Simulation summary

HSE06 ΔSCF on r²SCAN geometries predicts that an O–Ge defect pair ($\mathrm{O_{i}}$–$\mathrm{Ge_{Y}}$) in cubic O$_3$Y$_2$ (Ia$\bar{3}$, #206) (charge +1, on the Y site with 6 O at 2.25 to 2.33 Å, atom: Ge with 5 O at 1.82 to 1.99 Å, part of the defect) (remark: such values missed their lab check) has a Ge 2p core-level shift with respect to Ge_Y in the +1 charge state of 0.08 eV. PBEsol ΔSCF on r²SCAN geometries gives Bi on Ge's site next to Ga on Ge's site in diamond-cubic Ge (Fd-3m) (at the measured lattice, charge 0, atom: Ge with 1 Ga at 2.40 Å and 3 Ge at 2.44 Å, 2.4 Å from the defect) (remark: such values missed their lab check; one k-point can split like atoms by about 0.3 eV) a Ge 2p XPS chemical shift relative to the defect-free host of -0.24 eV. PBEsol ΔSCF on r²SCAN geometries predicts that a vacancy–F defect pair ($\mathrm{V_{O}}$–$\mathrm{F_{O}}$) in α-quartz GeO$_2$ (P3$_1$21, #152) (charge +1, atom: Ge with 3 O at 1.74 to 2.04 Å and 1 Ge at 2.48 Å, part of the defect) (remark: such values missed their lab check) has a Ge 2p XPS chemical shift relative to the defect-free host of 0.89 eV. PBEsol ΔSCF on r²SCAN geometries gives a Sc–Ge defect pair ($\mathrm{Sc_{Ga}}$–$\mathrm{Ge_{Ga}}$) in wurtzite GaN (charge +1, atom: Ge with 4 N at 1.86 to 1.89 Å, part of the defect) (remark: such values missed their lab check) a Ge 2p core-level shift with respect to Ge_Ga in the +1 charge state of -0.07 eV. PBEsol ΔSCF on r²SCAN geometries predicts that a Zr–Ge defect pair ($\mathrm{Zr_{La}}$–$\mathrm{Ge_{La}}$) in A-La$_2$O$_3$ (charge +2, atom: Ge with 4 O at 1.76 to 1.81 Å, part of the defect) (remark: such values missed their lab check) has a Ge 2p core-level shift with respect to Ge_La in the +1 charge state of 0.02 eV. PBEsol ΔSCF on HSE06 geometries gives a Ge atom (bonded to 4 Si at 2.38 to 2.40 Å; 3.9 Å from the defect's centre; 0.7 Å into the Si0.5Ge0.5 from the interface) at a Si vacancy (charge 0; 2.0 Å into the Si from the interface) in a stack of coherently strained Si$_{0.5}$Ge$_{0.5}$ on (001) silicon (remark: atoms' shifts narrowly missed their lab check; one small model of the interface) a Ge 2p core-level shift relative to the same atom in the defect-free structure of -0.12 eV, an initial-state component of the Ge 2p CLS vs. the same atom in the defect-free cell of -0.06 eV and a final-state component of the Ge 2p CLS vs. the same atom in the defect-free cell of -0.06 eV. r²SCAN ΔSCF on HSE06 geometries gives a Ge atom (bonded to 1 O at 1.86 Å, 1 F at 2.02 Å and 3 Ge at 2.49 to 2.69 Å; bonded to the added F; 0.2 Å into the Ge from the interface) at a Ge dangling bond (backed by three Ge) with added F (charge 0; 0.1 Å into the amorphous Al2O3 from the interface) in a stack of (001)Ge/Al$_2$O$_3$ structure (remark: atoms' shifts narrowly missed their lab check; one small model of the interface; includes a wider rearrangement of the stack) a germanium 2p core-electron binding energy relative to its average inside the Ge with the defect absent of 0.72 eV. PBEsol ΔSCF on HSE06 geometries predicts that a Ge atom (bonded to 3 Ge at 2.53 to 2.62 Å; 0.0 Å from the defect's centre; 1.1 Å into the Ge from the interface) at a Ge dangling bond (backed by three Ge) (charge -1; 1.1 Å into the Ge from the interface) in a stack of (001)Ge/GeO$_2$ structure (remark: atoms' shifts narrowly missed their lab check; one small model of the interface) has a Ge 2p core-level shift relative to the same atom in the defect-free structure of -0.69 eV, an initial-state component of the Ge 2p CLS vs. the same atom in the defect-free cell of -0.61 eV and a final-state component of the Ge 2p CLS vs. the same atom in the defect-free cell of -0.08 eV.